crystal  symmetry  system  functional  remark  Q (V_Ni mechanism, equilibrium, Ni-rich, from the most stable site) [eV]  equilibrium activation energy for diffusion by the Al vacancy mechanism, relative to its most stable site (Ni-rich limit) [eV]  equilibrium activation energy for diffusion by the Ni vacancy mechanism, relative to its most stable site (Al-rich limit) [eV]  Q (V_Al mechanism, equilibrium, Al-rich, from the most stable site) [eV]
Ni2Al3  P-3m1  dissolved Au, rich limits set by the pure elements or spontaneous vacancies, ignoring other compounds  PBEsol on r²SCAN geometries  the same calculation in r2SCAN missed its lab check; this route is in doubt  5.39  2.94  3.09  5.82